Simulation summary

Formula & System & Theory & Remark & Quadrupole coupling C_Q of ¹⁷O [MHz] \\
\hline
low-density amorphous InGaZnO$_{4}$ (5.53 g/cm³) & O atom (bonded to 2 In and 3 Zn; 3.42 Å from the defect) at an O vacancy (charge 0; the missing O was bonded to 1 In, 1 Ga and 1 Zn; nearest metals Ga at 1.5 Å, Zn at 1.7 Å, In at 2.1 Å, Ga at 2.8 Å and Ga at 3.3 Å) & LAK on r2SCAN geometries & such values missed their lab check; a learned potential made the glass & -1.49 \\